At the GGA-PBE level, hexagonal Co6NbGe3Si3 (P6mm, No. 183) (sheared by +1.5% between the [0001] and [1-100] axes) shows a DOS within ~0.4 eV of EF of 0.665 states/eV per atom.
At the GGA-PBEsol level, tetragonal In8CoY2 (P4/mmm, No. 123) shows a DOS within ~0.4 eV of EF of 0.424 states/eV per atom.
At the LAK level, tetragonal Al2Ni3Mn (P4/mmm, No. 123) shows a DOS within ~0.4 eV of EF of 0.489 states/eV per atom, a spin polarization near EF of -35.15 % and a maximum spin magnetic moment on a single atom of 3.803 Bohr magnetons.
According to GGA-PBEsol, orthorhombic Al6Co2RhRu3 (Cmmm, No. 65) ((001) in-plane biaxial strain of +1.6%) has a DOS within ~0.4 eV of EF of 0.647 states/eV per atom, an E_strain of 7.481 meV per atom and a mean biaxial stress (tension positive) of 5.819 GPa.